Simulation summary

[PBEsol] hexagonal Lu2O3: lowest zone-center optical phonon frequency (negative if imaginary) = 100.9 cm^-1, mean clamped-ion dielectric constant = 4.634, zero-frequency electronic refractive index (directional average) = 2.153, extraordinary minus ordinary refractive index = -0.035 [measured: Lu2O3 (C, Ia-3): refractive index = 1.927 (at 589 nm); Lu2O3 (Ia-3): electronic permittivity = 4]